- triclinic Zn2Cd2SSe2Te [P1]: HSE06 (remark: doubtful: it includes the strain energy of another functional's geometry) energy of mixing ΔE_mix (reference states: Zn4SSe2Te and Cd4SSe2Te, both in space group I-4) 4.341 meV/atom